Computed values

single Mn adatom at a close-packed step on the Cu(100) surface; r²SCAN+rVV10; closest Cu contact distance at the base of the step 2.53 angstrom; net Bader charge at the bottom of the step 0.62 e; magnitude of the Hirshfeld spin moment at the step's foot 4.65 μ_B